## (110)-oriented cubic B6O13Zn4 surface in I-43m, outermost layer a half-occupied layer of B, subsurface 2 O, from the bulk band edges
r2SCAN results
conduction band minimum below the vacuum level: 3.74 eV

## Rb2SiF6 in Fm-3m, (111) surface, ending in Rb over 3 F
r2SCAN results
scalar surface stress ½ Tr f (positive if tensile): 0.3 N/m